r2SCAN run on trisodium borate (Na3BO3) (space group R-3c) finished: E_form = -2.11 eV atom⁻¹
r2SCAN run on Sn(AsF6)2 (space group P213) finished: net magnetic moment μ = 0.00 Bohr magnetons per atom
r2SCAN run on LaCo9Si4 (space group I4/mcm) finished: E_form = -0.39 eV atom⁻¹
RPBE run on Cu12Ga3Al (space group Im-3m), (111) surface (remark: on (111), next to Cu) finished: RPBE activation energy for H2 dissociation from the gas phase = 0.97 eV, RPBE energy of the H2 dissociation transition state relative to the gas-phase molecule and clean surface = 0.97 eV
r2SCAN run on CrSnF7 (space group C2221) finished: net magnetic moment μ = 0.00 Bohr magnetons per atom
RPA, on RPBE's structures run on (0001) Ni3Pd surface (space group P63/mmc) finished: RPA adsorption energy of H = -0.52 eV
HSE06 run on Cs7In7Al2S16 (space group P1) finished: calculated band-gap energy = 2.96 eV
r2SCAN run on Li4Ca4Si2S5 (space group R-3m) finished: modulus of elasticity in shear = 38 GPa, modulus of elasticity = 92 GPa